Within r2SCAN+rVV10//rev-vdW-DF2, the surface reaction CHC(O)CHCC(ads) + O(ads) → CCCHC(C)O(ads) + OH(ads) on Rh(100) (remark: the same calculation in rev-vdW-DF2 missed its lab check) is found to have an activation energy relative to the separately adsorbed reactants of 1.03 eV.
the step CH3OH* + F* → CH3O* + HF* on Ru(0001) with a preadsorbed F coverage of 11.8 nm⁻² (cell cross-section 1.02 nm^2) was studied in rev-vdW-DF2 (remark: this method missed its lab check on clean surfaces' barriers; only an estimate, as no saddle converged), where its activation energy relative to the separately adsorbed reactants equals 0.99 eV.
Within r2SCAN+rVV10//rev-vdW-DF2, the reaction CHC* + O* → C2* + OH* on Ir(100) (remark: the same calculation in rev-vdW-DF2 missed its lab check) is found to have an activation energy relative to the separately adsorbed reactants of 1.22 eV.